Simulation summary

We ran rev-vdW-DF2 on surface decomposition of Al(C2H5)2F* to Al(C2H5)2* + F* on the Al termination of RuAl(100) (remark: this method missed its lab check) and found that its Ea from the adsorbed reactant is 1.00 eV and its saddle-point energy with respect to the gaseous reactant is -1.08 eV.